Computed values

| crystal | space group | system | theory | remark | result |
|---|---|---|---|---|---|
| ordered In0.25Al0.75As | P-43m, #215 | F at the As position, chemically ordered alloy | r2SCAN with HSE06 band edges | - | (2+/0) level relative to the valence band maximum 0.61 eV; (2+/0) level's depth below the conduction band minimum 1.54 eV |
| tetragonal barium metatitanate | - | Zn at the Ti position | r2SCAN with HSE06 band edges | the perfect host is probably unstable at 0 K; the host's gap is unsure; the carriers probably lie mostly on the host's atoms | (0/2-) level relative to the valence band maximum 0.43 eV; (0/2-) level's depth below the conduction band minimum 2.88 eV |
| cubic cadmium(II) telluride | - | Pd at the Cd position | r2SCAN+rVV10 with HSE06 band edges | spin-orbit coupling matters here, and is left out; less sure for a partly filled d or f shell; a charge may not be stable | (-/2-) level relative to the valence band maximum 1.51 eV; (-/2-) level's depth below the conduction band minimum 0.07 eV |
| zinc-blende InP | F-43m | Bi on In's site, in its lowest form at each charge | r2SCAN | - | (+/0) level relative to the valence band maximum 0.49 eV; linear pressure coefficient of ε(+1/0) − E_VBM 11 meV/GPa; ∂(E_CBM − ε(+1/0))/∂P 74 meV/GPa |
| an extra Co atom in amorphous TiSi2O6 | - | mean over cells' lowest sites | PBEsol on r2SCAN geometries | not checked against measurements; a learned potential made the glass | (3+/2+) level relative to the valence band maximum 0.14 eV |
| cristobalite-like germanium(IV) selenide | I-42d, #122 | Re at the Ge position | G0W0@r2SCAN + r2SCAN+rVV10 relaxation energies | spin-orbit coupling matters here, and is left out; less sure for a partly filled d or f shell; a charge may not be stable; not converged with the cell's size; not checked against measurements | (2+/+) level relative to the valence band maximum 0.18 eV; (2-/3-) level relative to the valence band maximum 2.57 eV |
| germanium interstitial in amorphous hydrogenated silicon, 10 at.% hydrogen | - | cell average, taking the minimum-energy configuration from each cell | r2SCAN | not checked against measurements; a learned potential made the glass; charge or spin leaves the guest in some cells; a charge between them is left out, as it didn't stay on the guest | (2+/0) level relative to the valence band maximum 0.15 eV |
| ordered Ga0.25Al0.75P | P-43m, #215 | Ge at the P position, chemically ordered alloy | r2SCAN with HSE06 band edges + a polaron self-interaction correction | may be too deep; a charge may not be stable; this method missed its lab check | acceptor ionization energy (0/-) 0.82 eV; (0/-) level's depth below the conduction band minimum 1.48 eV |
| ordered Mg0.25Zn0.75Se | P-43m, #215 | Sb at the Se position, chemically ordered alloy | HSE06 | a charge may not be stable; the host's gap may be too narrow; not checked against measurements | (4+/3+) level relative to the valence band maximum 0.08 eV; (4+/3+) level's depth below the conduction band minimum 2.56 eV |
| added cobalt atom in sp²-hybridized amorphous BN | - | cell average, taking the minimum-energy configuration from each cell | r2SCAN+rVV10 on r2SCAN geometries | not checked against measurements; the glass is a bond-switching model | (2+/+) level relative to the valence band maximum 0.61 eV |
| tetragonal PbTiO3 | P4mm | Ir on Pb's site | HSE06 | spin-orbit coupling matters here, and is left out; less sure for a partly filled d or f shell; a charge may not be stable; the host's gap is unsure | (3+/2+) level relative to the valence band maximum 0.10 eV; (3+/2+) level's depth below the conduction band minimum 3.02 eV |
| 4H-carborundum | - | vanadium at the Si position complexed with Ga at the Si position, Si_h–Si_k site pair, M(q = -1) = 1 μ_B, M(q = -2) = 2 μ_B | HISS | the pair isn't bound at some charges; this method missed its lab check | (-/2-) level relative to the valence band maximum 2.61 eV; (-/2-) level's depth below the conduction band minimum 1.07 eV |
| c-elemental silicon | - | interstitial N atom complexed with substitutional As, spin state with total moment 1 μB for defect charge +1 and 0 μB for defect charge 0 | r2SCAN | one charge is never the lowest (negative U); one charge would lose its carrier to a band; this method missed its lab check | (+/0) level relative to the valence band maximum -0.10 eV; donor ionization energy (+/0) 0.87 eV |
| zinc-blende SiGe | F-43m | B on Si's site next to a vacancy of Si, an ordered alloy, net spin 1 μB at charge 0 and 2 μB at charge -1 | HSE06 | the spin is unsure | acceptor ionization energy (0/-) 0.40 eV; (0/-) level's depth below the conduction band minimum 0.70 eV |
| ordered Mg0.125Zn0.875Se | F-43m, #216 | Li at the Mg position, chemically ordered alloy | r2SCAN with HSE06 band edges + a hydrogenic model with r2SCAN's band mass | the host's gap may be too narrow; this method missed its lab check | acceptor ionization energy (0/-) 0.13 eV; (0/-) level's depth below the conduction band minimum 2.37 eV |
| luzonite Ga0.75Al0.25As | P-43m, #215 | vanadium at the Ga position, chemically ordered alloy | HSE06 | less sure for a partly filled d or f shell; this method missed its lab check | acceptor ionization energy (0/-) 1.33 eV; (0/-) level's depth below the conduction band minimum 0.35 eV |